compound  symmetry  case  method  result
tetragonal AlFe3 (100) surface  I4/mmm, No. 139  slab thickness = 10.0 Å  PBEsol  density of states within about 0.2 eV of the Fermi energy 0.963 states/eV per atom; spin polarization near the Fermi level -38.16 %; max. atomic spin moment ms 2.516 μ_B
trigonal BiLa3S2  P-3m1, No. 164  -  TASK  density of states within about 0.2 eV of the Fermi energy 0.429 states/eV per atom